Simulation summary

PBEsol run on N diffusion along the coincidence interface of Ru(0001) with Ti(0001), matched at 16:13 surface cells, rotated by 13.9°, Ti strained by 2.2% and 2.2% (remark: the same calculation in r2SCAN missed its lab check; an idealized interface) finished: ΔE_sub of N relative to the most stable N state there = 2.34 eV
RPBE run on diffusion of N along a Σ9 (114)[1-10] symmetrical tilt grain boundary in body-centred cubic Ta (remark: the same calculation in r2SCAN missed its lab check) finished: ΔE_sub of N relative to the most stable N state there = 1.34 eV, energy of the N interstitial relative to the lowest-energy N configuration there = 0.00 eV